The (012) surface of TiMo3 [Immm] was studied in r²SCAN, where its γ_surf equals 3.19 J/m².
Within r²SCAN, a silicon monoselenide(010) slab [Cmcm, no. 63] is found to have a γ_surf of 0.04 J/m².